the reaction cyclo[C(CH2CH3)CH2CH2CHCH]* → EtCpH* + H* on Ir(211), EtCpH: 1-ethylcyclopentadiene by rev-vdW-DF2 → stretched C-H bond length in the TS geometry (bond breaking) 1.41 Å, magnitude of the imaginary frequency at the transition state in the rigid-slab approximation 616 cm-1, net QTAIM charge on the adsorbate in the transition state 0.01 e, zero-point energy correction to the forward activation energy -0.11 eV
cubic Y2O3, N–vacancy complex (N_O–V_O), charge +1, atom: Y with 1 N at 2.17 Å and 4 O at 2.18 to 2.31 Å, 2.2 Å from the defect by HSE06 ΔSCF on r²SCAN geometries (remark: such values missed their lab check, which had only other elements) → ΔEB(Y 3d) relative to the same site in the perfect lattice -0.44 eV, Y 3d core-level shift with respect to the site-averaged pristine bulk value -0.47 eV
Ru2Si (Pnma) by RPBE on rescaled r²SCAN geometries (remark: not checked against measurements) → bulk ballistic conductance per unit area along [001] at room temperature 0.533 ×10¹⁵ S/m²
gaseous Mo(NH2)3, name: triamidomolybdenum by binary-encounter-Bethe (BEB) theory on Hartree-Fock orbitals with an ωB97M-V threshold (remark: not checked against measurements; Hartree-Fock's electronic state may differ from DFT's) → Maxwellian EII rate coefficient at kT_e = 2 eV 5e-16 m³/s, Maxwellian EII rate coefficient at kT_e = 3 eV 3.5e-15 m³/s, Maxwellian EII rate coefficient at kT_e = 5 eV 2e-14 m³/s, Maxwellian EII rate coefficient at kT_e = 10 eV 9.5e-14 m³/s